Simulation summary

r²SCAN+rVV10 run on C2H12GaN2O11P3 (Cc) finished: compression modulus = 47 GPa
DFT-r2SCAN run on Ca2MgZn2 (Immm) finished: compression modulus = 37 GPa
DFT-r2SCAN run on orthorhombic rhodium diselenide (Pnma, orthorhombic) finished: compression modulus = 102 GPa
DFT-r2SCAN run on NbNi6Ga (P4/mmm) finished: compression modulus = 217 GPa
DFT-r2SCAN run on tetragonal Ga3Au4Ba2Si (P-4m2, tetragonal) finished: compression modulus = 69 GPa
DFT-r2SCAN run on tetragonal Pd12Mn3V (P4/mmm, tetragonal) finished: compression modulus = 165 GPa
DFT-r2SCAN run on tetragonal PdRu2La3 (P4/mmm, tetragonal) finished: compression modulus = 87 GPa
DFT-r2SCAN run on cubic Bi2Mg6N (Fm-3m, cubic) finished: compression modulus = 53 GPa